Simulation summary

formula	symmetry	case	method	remark	surface formation energy [J/m²]
AgBi3O4Br2	Amm2	(110) surface, 7.8 Å film	HSE12	doubtful: it includes the strain energy of another functional's geometry	0.5